Calculated properties

Q: What does PBEsol give for ordered Cs0.5Na0.5LiSnS2 [Cm, monoclinic]?
A: The theoretical electronic band gap is 1.38 eV.

Q: What does PBEsol give for MgZr2Rh [P4mm, tetragonal] (remark: without LO-TO splitting)?
A: The highest optical phonon frequency at Γ is 284 cm^-1.